Computed values

When Sr on Hf's site in monoclinic HfO2 (P21/c) (net spin 1 μB at charge -1 and 0 μB at charge -2) is calculated with r2SCAN (remark: one charge is never the lowest (negative U); this method missed its lab check), the (-1/-2) thermodynamic transition level above the valence band edge is 0.45 eV and the (-1/-2) thermodynamic transition level below the conduction band edge is 4.14 eV.